compound & space group & theory & conduction-band effective mass [m_0] \\
\hline
Li4Sm3HoSe8 & R-3m & r2SCAN meta-GGA & 0.52 \\
orthorhombic GeHSe & Immm, orthorhombic & r²SCAN+rVV10 & 0.20 \\
monoclinic Fe$_{2}$LiNaSi$_{4}$O$_{12}$ & C2, monoclinic & r²SCAN+U & 40.00 \\
CsCdAuTe2 & Cmme & r²SCAN+rVV10 & 0.51 \\
orthorhombic CuSrK$_{2}$Cl$_{5}$ & Cmc2$_{1}$, orthorhombic & r²SCAN+rVV10 & 0.45 \\
rhombohedral TaInF$_{6}$ & R$\bar{3}$m, rhombohedral & r2SCAN meta-GGA & 6.20 \\
BiAuS2 & R-3m & r²SCAN+rVV10 & 0.28 \\
ordered Rb1.5K0.5AgP & Pm & r²SCAN+rVV10 & 0.41 \\
tetragonal FeScAs$_{2}$O$_{8}$ & I$\bar{4}$m2, tetragonal & r²SCAN+U & 17.00 \\
trigonal InAgP$_{2}$Se$_{6}$ & P$\bar{3}$1c, trigonal & r²SCAN+rVV10 & 0.22 \\
monoclinic InBa$_{2}$SbO & P2$_{1}$/m, monoclinic & r²SCAN+rVV10 & 0.22 \\
rhombohedral Ga$_{4}$HgAs$_{4}$Se & R3m, rhombohedral & r²SCAN+rVV10 & 0.05 \\
monoclinic ruthenium diselenide & C2/m, monoclinic & r²SCAN+rVV10 & 1.80 \\
orthorhombic CuZnO$_{5}$As & Pnnm, orthorhombic & r2SCAN meta-GGA & 7.40 \\
mullite-type Mn$_{2}$NdO$_{5}$ & - & r²SCAN+U & 5.60 \\
orthorhombic barium gallate & Cmc2$_{1}$, orthorhombic & r2SCAN meta-GGA & 0.38 \\